- InSnSe3 (R-3, No. 148): r2SCAN+rVV10 bulk elastic modulus 33 GPa
- ScIn5O8 (R-3m, No. 166): r2SCAN+rVV10 ρ 6.48 g/cc, energy above the lowest-energy combination of other phases 135 meV per atom, cohesive energy (E_coh) 4.92 eV per atom
- GaGeSi3As(111) surface (P2_12_12_1, No. 19): r2SCAN (remark: may be polar) surface energy 1.13 J m-2
- K7NaNb8O16F16(001) surface (Pm, No. 6): r2SCAN surface energy 0.42 J m-2
- (SF3)(BF4) (Pnma, No. 62), (100) slab: r2SCAN+rVV10 surface energy 0.18 J m-2
- Cs2HgZn2SnTe6 (C2/c, No. 15), temperature: 300: Boltzmann equation in r2SCAN+rVV10 mean κ_lat at room temperature obtained by solving the phonon Boltzmann equation with r2SCAN force constants 0.33 W/(m·K), r2SCAN BTE phonon thermal conductivity κ_ph in the direction of poorest heat conduction at room temperature 0.23 W/(m·K), lattice thermal conductivity anisotropy ratio κ_max/κ_min at room temperature (BTE, r2SCAN) 1.68, mean fractional phonon linewidth ⟨Γ/ω⟩ at room temperature from vdW-corrected r²SCAN 4.1 %, wave-like tunneling fraction of the lattice thermal conductivity at room temperature from r2SCAN with van der Waals corrections 39 %
- BeGaBO4 (R-3): HSE06 computed E_gap 6.31 eV
- YbFe3NiSb12 (R-3, No. 148): r2SCAN volume per atom 25.1 Å^3/atom
- HgCdBr4 (R-3m), wavelength: 355, thickness: 2000, diameter: 50, bias: 3, gap: HSE06, bands: semilocal, hole mobility: 2.1: AMSET (on r2SCAN's bands) (remark: with an input set by hand) electron drift mobility in the photodiode 28.9 cm²/Vs
- La2GeTe (R-3m, No. 166): r2SCAN+rVV10 modulus of rigidity 34 GPa, tensile modulus 85 GPa
- rock salt InAs (Fm-3m, No. 225): anisotropic Eliashberg theory in r2SCAN anisotropic Migdal–Eliashberg critical temperature T_c (r²SCAN, SOC-corrected where applicable) 9.2 K
- SrMnVO5 (Pbam): r2SCAN formation energy per atom -2.69 eV per atom